Computed values

Within r2SCAN, the Σ29 (520)[001] symmetric tilt grain boundary in diamond-cubic C (remark: from thin grains and few k-points, so it can be tenths of an eV off) is found to have a highest occupied level relative to the bulk valence band maximum of -0.30 eV and a lowest empty level relative to the bulk conduction band minimum of -0.64 eV. the Σ25 (430)[001] symmetric tilt grain boundary in rock-salt MgO was studied in r2SCAN (remark: from thin grains and few k-points, so it can be tenths of an eV off; the two grains' band edges are offset, which narrows the gap; may depend on the cell's size), where its highest occupied level relative to the bulk valence band maximum equals 0.72 eV and its lowest empty level relative to the bulk conduction band minimum equals -0.55 eV. Within r2SCAN, the Σ9 (114)[1-10] symmetric tilt grain boundary in diamond-cubic Si (remark: from thin grains and few k-points, so it can be tenths of an eV off; a lower structure may exist; may depend on the cell's size) is found to have a highest occupied level relative to the bulk valence band maximum of -0.22 eV and a lowest empty level relative to the bulk conduction band minimum of 0.17 eV.